Calculated properties

At the PBEsol+D3(BJ) level, the (110) face of KCuH$_2$ (#12) (t$_{film}$ = 12.5 Å) shows an ionization potential (IP) of 3.2 eV.
At the GGA-PBEsol level, the (010) face of CsBr$_3$ (#62) (t$_{film}$ = 6.5 Å) shows an ionization potential (IP) of 6.1 eV.
According to r²SCAN, the (010) surface of FrZnI3 (Cmc21) (7.4 Å film) has an ionization potential (IP) of 6.1 eV.
At the GGA-PBEsol level, the (100) face of Cs$_3$AuGe$_4$ (#59) (t$_{film}$ = 7.1 Å) shows an ionization potential (IP) of 2.4 eV.
According to DFT-LDA, the (10-10) face of BaV$_2$CoO$_8$ (#147) (t$_{film}$ = 8.9 Å) (remark: doubtful) has an ionization potential (IP) of 7.1 eV.
At the PBEsol+D3 level, a free-standing 2D crystal of BiSbTe$_3$ shows an ionization potential (IP) of 5.0 eV.
At the r²SCAN level, the (11-20) face of AgCuF$_6$ (#148) (t$_{film}$ = 7.9 Å) shows an ionization potential (IP) of 9.0 eV.
According to r²SCAN, the (001) surface of K2UO4 (I4/mmm) (13.2 Å film) has an ionization potential (IP) of 4.2 eV.
According to HSE, the (11-20) surface of Zr2N2Te (P63/mmc) (3.7 Å film) has an ionization potential (IP) of 5.9 eV.
At the r²SCAN level, the (11-20) face of ordered Hg$_{0.2}$Zn$_{0.8}$S$_{0.4}$Te$_{0.6}$ (#160) (t$_{film}$ = 6.2 Å) shows an ionization potential (IP) of 5.6 eV.
At the rVV10 level, a free-standing 2D crystal of CdI2-type CoBr$_2$ (4 monolayers) shows an ionization potential (IP) of 6.2 eV.
According to GGA-PBEsol, the (001) face of CaO$_2$ (#71) (t$_{film}$ = 9.1 Å) has an ionization potential (IP) of 3.9 eV.